[G0W0 with spin-orbit coupling] GeSb4Se7 (space group P-3m1): calculated band gap E_g = 0.34 eV
[GGA-PBEsol] tetragonal Hf16MnBa15O48 (space group I4mm): crystallographic density D_x = 8.30 g/cc, energy relative to the most stable decomposition products = 24 meV/atom
[r2SCAN0] high-temperature hexagonal Al2BaO4: net magnetic moment μ = 0.00 μ_B/atom
[r²SCAN] monoclinic ArCo12Al38 (space group Cm), no spin: calculated band gap E_g = 0.00 eV
[r²SCAN] tetragonal CoFe3 (space group P4/mmm): Wulff shape elongation = 1, flatness of the equilibrium crystal shape = 1, Wulff-shape surface energy Σγ_hkl A_hkl/ΣA_hkl = 2.745 J m⁻², formation energy of a 5-nanometer particle = 0.115 eV/atom, equilibrium crystal shape (ECS) sphericity Ψ = 0.98
[r²SCAN] cubic NiP2: net magnetic moment μ = 0.00 μ_B/atom
[r2SCAN+rVV10] orthorhombic SnZrO3(1 0 0) surface (space group Amm2): surface energy γ = 0.97 J m⁻²
[r²SCAN] orthorhombic MgCu2SiSe3S (space group Pmn21): net magnetic moment μ = 0.00 μ_B/atom
[G0W0@r2SCAN] CaMg2N2 (space group P-3m1): calculated G0W0+SOC direct band gap = 3.82 eV, lowest direct bandgap relative to the fundamental bandgap (one-shot GW with spin-orbit interaction) = 0.00 eV
[r2SCAN+rVV10] orthorhombic Cu3Pd5 (space group Cmmm): modulus of rigidity (G) = 53 GPa, tensile modulus = 146 GPa
[the study of doping limits (r2SCAN, against HSE06's band edges)] Ag2GaAlO4 (space group P2/m): lowest Fermi level attainable by p-type doping, referenced to the VBM = -0.61 eV, n-type doping limit below the CBM = 0.24 eV
[r2SCANh] tetragonal Cd2Hg2MgTe5 (space group I-4m2): heat of formation = -0.56 eV/atom
[HSE06 with independent particles] CdZn2S3 (space group Cc), wavelength: 400: ε_∞ (HSE06-IPA) = 4.99, Abbe number from the HSE06 band structure = 14.6
[r²SCAN] orthorhombic Zr5Ge2Bi2 (space group Cmce): crystallographic density D_x = 8.49 g/cc, energy relative to the most stable decomposition products = -5 meV/atom, E_coh = 5.25 eV/atom, electronic DOS g(E_F) = 0.61 per eV per atom
[r²SCAN] Hf2AgN (space group Cmcm), (010) surface: WF = 4.56 eV
[r²SCAN] V2SiC (space group P63/mmc), (10-12) surface: WF = 3.79 eV